When an ordered monolayer of the amine C12H27N (R-NH2 → RNH2*, R = dodecyl) on adsorbate-free Co(0001) surface (3.81 molecules per nm², 1 per cell) is calculated with BEEF-vdW on rev-vdW-DF2 geometries (remark: not checked against measurements; uncertain by about 0.2 μB), the Δμ_spin of the ferromagnetic slab (coated − uncoated) is -0.2 μB per molecule.
When a substrate-free Hf0.5Zr0.5O2 film 8 cation layers thick, cut parallel to the (100) plane of the tetragonal P42/nmc crystal (indexed on a 3.6 × 3.6 × 5.2 Å cell, Hf and Zr in alternate planes, with 3 × (O replaced by NH) on each face per 37 Å² cell) is calculated with HSE06 on r2SCAN+rVV10 geometries (remark: not checked against measurements; it may have no barrier to the lower form; sensitive to the arrangement of H; only metastable; the k-mesh can miss a band edge), the ionisation energy I (mean of top and bottom faces) is 5.26 eV, the depth of the conduction band minimum below the vacuum level, averaged over both faces is 0.86 eV and the calculated electronic band gap (counting any surface states) is 4.40 eV.